Computed values

crystal  space group  system  functional  calculated band gap [eV]
ordered Cs1.5Rb1.5Bi(11-20) slab  P3m1  12.9 Å thick film  HSE06 hybrid DFT  0.32
KBiO2(100) slab  C2/c  15.9 Å thick film  HSE06 hybrid DFT  2.94
TaNbO5  Pmc2_1  -  r2SCAN meta-GGA  3.18
GST124 (GeSb2Te4)  Pbam  2D sheet, number of layers: 1  HSE06 hybrid DFT  0.74
Ni2AuInSb  P3m1  -  HSE06 hybrid DFT  0.00
ordered Mg0.4Cd0.6S0.2Te0.8(100) slab  Imm2  4.5 Å thick film  r2SCAN meta-GGA  2.90
SrLa7  Immm  (100) surface, 5.5 Å film  HSE06 hybrid DFT  0.00
Li2TaO3(010) slab  C2/m  8.8 Å thick film  HSE06 hybrid DFT  2.32
BaFeRhP2(100) slab  I-4m2  7.7 Å thick film  HSE06 hybrid DFT  0.00
ordered Hf0.75Zr0.25C(110) slab  P4/mmm  9.2 Å thick film  DFT (PBEsol)  0.00
CaYIr2Ga(010) slab  Imm2  8.6 Å thick film  HSE06 hybrid DFT  0.00
NiAu2Zn2  C2/m  -  DFT-LDA  0.00
CsMnInCl6  P312  -  HSE06 hybrid DFT  4.15
PdCuIn4  P4/mmm  -  r²SCAN+rVV10  0.00
Al2GaB3N6(10-10) slab  P31m  12.8 Å thick film  DFT (PBEsol)  2.43
SrAuAl  Pnma  -  HSE06 hybrid DFT  0.00